{"compound": "Sn2SO3", "space_group": "R-3m", "system": "neutral Sn vacancy (6-fold site), 24-atom cell, from the pure elements", "method": "r²SCAN", "E_form [eV]": 10.13}
{"compound": "WTi3C2", "space_group": "Ima2", "system": "point defect V_Ti^× (site 2 of 2), 24-atom cell, from the pure elements", "method": "r2SCAN+SOC", "remark": "doubtful: it includes the strain energy of another functional's geometry", "E_form [eV]": 4.03}
{"compound": "Ga8Se5S3", "space_group": "P3m1", "system": "point defect Cu_i^×, 48-atom cell, from the pure elements", "method": "r2SCAN+D4", "E_form [eV]": 2.20}
{"compound": "β-Fe2BaS4", "space_group": "I4/m", "system": "point defect Ba_i^×, 28-atom cell, from the pure elements", "method": "GGA-PBE", "E_form [eV]": -1.01}
{"compound": "BiCu", "space_group": "P63/mmc", "system": "neutral Bi vacancy, 32-atom cell, Bi-rich", "method": "GGA-PBE", "remark": "doubtful", "E_form [eV]": 1.01}
{"compound": "Ti2ZrPb3O9", "space_group": "Pm", "system": "point defect V_Pb^× (6-fold site), 30-atom cell, from the pure elements", "method": "r²SCAN", "remark": "doubtful: it includes the strain energy of another functional's geometry", "E_form [eV]": 4.22}
{"compound": "SnSSe", "space_group": "Imma", "system": "neutral Se-on-S antisite, 24-atom cell, from the pure elements", "method": "GGA-PBEsol", "E_form [eV]": 0.15}
{"compound": "InGaPAs", "space_group": "P1", "system": "neutral Ga interstitial, 24-atom cell, from the pure elements", "method": "GGA-PBE", "remark": "doubtful: it includes the strain energy of another functional's geometry", "E_form [eV]": 2.46}
{"compound": "Sn3Ge5", "space_group": "P3m1", "system": "point defect V_Sn^× (next to 3 Ge and 1 Sn), 32-atom cell, Sn-rich", "method": "BLYP", "remark": "doubtful: it includes the strain energy of another functional's geometry", "E_form [eV]": -0.55}
{"compound": "Ga3In2Sb5", "space_group": "C2", "system": "point defect V_In^×, 30-atom cell, from the pure elements", "method": "r2SCAN+D3(BJ)-ATM", "remark": "doubtful: it includes the strain energy of another functional's geometry", "E_form [eV]": 2.83}
{"compound": "AlB2-type ZrB2", "space_group": "P6/mmm", "system": "neutral Zr vacancy, 24-atom cell, B-rich", "method": "PET-MAD-S 1.6 (machine-learned potential)", "E_form [eV]": 1.85}
{"compound": "Ga6P5As", "space_group": "P3m1", "system": "point defect V_P^× (site 2 of 5), 36-atom cell, from the pure elements", "method": "GGA-PBE", "remark": "doubtful: it includes the strain energy of another functional's geometry", "E_form [eV]": 2.77}
{"compound": "Al6CuPt2", "space_group": "P-3m1", "system": "point defect Cu_i^×, 36-atom cell, from the pure elements", "method": "PET-OMAD-S (machine-learned potential)", "E_form [eV]": -0.40}
{"compound": "Ge3Si3N8", "space_group": "P-6", "system": "point defect V_Si^×, 28-atom cell, from the pure elements", "method": "GGA-PBEsol", "remark": "doubtful: it includes the strain energy of another functional's geometry", "E_form [eV]": 11.75}
{"compound": "Nb2O5", "system": "point defect V_O^× (site 4 of 5) in a sheet, 28-atom cell, O-rich", "method": "GGA-PBE", "remark": "doubtful: it includes the strain energy of another functional's geometry", "E_form [eV]": 5.06}
{"compound": "Ag3Ca3PAs2", "space_group": "P3", "system": "point defect V_As^× (next to 3 Ag and 6 Ca), 27-atom cell, from the pure elements", "method": "optB86b-vdW", "remark": "doubtful: it includes the strain energy of another functional's geometry", "E_form [eV]": 3.40}
{"compound": "Sn2GeSiO8", "space_group": "C2", "system": "point defect Si_Sn^×, 24-atom cell, from the pure elements", "method": "PBE+D3(BJ)", "remark": "doubtful: it includes the strain energy of another functional's geometry", "E_form [eV]": -3.73}
{"compound": "Mg3AsSb", "space_group": "Pmm2", "system": "point defect Mg_i^×, 30-atom cell, from the pure elements", "method": "GGA-PBE", "E_form [eV]": 0.65}
{"compound": "L11 CuNi", "system": "point defect V_Ni^×, 32-atom cell, Cu-rich", "method": "PET-OMat-S (machine-learned potential)", "E_form [eV]": 1.56}
{"compound": "WMoS4", "space_group": "P-6m2", "system": "neutral S interstitial, 24-atom cell, from the pure elements", "method": "GGA-PBE", "remark": "doubtful: it includes the strain energy of another functional's geometry", "E_form [eV]": 3.07}
{"compound": "ZnCdMg2O4", "space_group": "Pmm2", "system": "point defect V_O^× (site 2 of 4), 32-atom cell, from the pure elements", "method": "r2SCAN+D3(BJ)-ATM", "E_form [eV]": 5.60}
{"compound": "RhAl3", "space_group": "Pm-3m", "system": "neutral Al vacancy, 32-atom cell, Rh-rich", "method": "GGA-PBEsol", "E_form [eV]": -0.32}
{"compound": "AlGaN2", "space_group": "P3m1", "system": "point defect V_N^× (site 6 of 6), 48-atom cell, from the pure elements", "method": "PET-OMat-S (machine-learned potential)", "E_form [eV]": 3.09}
{"compound": "Zn4TeSe3", "space_group": "P-43m", "system": "point defect Zn_Se^×, 32-atom cell, from the pure elements", "method": "GGA-PBE", "E_form [eV]": 3.13}
{"compound": "LaB2C2", "space_group": "C2/m", "system": "point defect B_C^×, 30-atom cell, from the pure elements", "method": "GGA-PBE", "E_form [eV]": 0.86}
{"compound": "Sn4S5Se3", "space_group": "Pm", "system": "point defect V_S^× (site 5 of 5), 24-atom cell, from the pure elements", "method": "PBE+D3", "E_form [eV]": 1.52}
{"compound": "VNa3O4", "space_group": "I-42m", "system": "neutral antisite vanadium on the Na sublattice (site 1 of 2), under +2.4% of biaxial strain in the (001) plane, 32-atom cell, from the pure elements", "method": "r²SCAN", "remark": "doubtful: it includes the strain energy of another functional's geometry", "E_form [eV]": 1.93}
{"compound": "Zr2OsCu", "space_group": "P4/mmm", "system": "neutral Zr-on-Cu antisite, 32-atom cell, from the pure elements", "method": "GGA-PBE", "E_form [eV]": 1.47}
{"compound": "HfSiO4", "space_group": "Cmmm", "system": "neutral H interstitial, 24-atom cell, from the pure elements", "method": "r2SCAN+rVV10", "remark": "doubtful: it includes the strain energy of another functional's geometry", "E_form [eV]": 1.13}
{"compound": "Ge11Si3", "space_group": "P1", "system": "point defect V_Ge^× (site 1 of 11), 42-atom cell, Si-rich", "method": "GGA-PBE", "remark": "doubtful: it includes the strain energy of another functional's geometry", "E_form [eV]": 2.56}
{"compound": "ZnCdC2O6", "space_group": "R-3", "system": "neutral C vacancy, 40-atom cell, from the pure elements", "method": "r2SCAN+D3(BJ)", "E_form [eV]": 10.05}
{"compound": "Si2SnGe", "space_group": "Pmm2", "system": "point defect Ge_Sn^× (site 2 of 2), 24-atom cell, from the pure elements", "method": "GGA-PBEsol", "E_form [eV]": -0.18}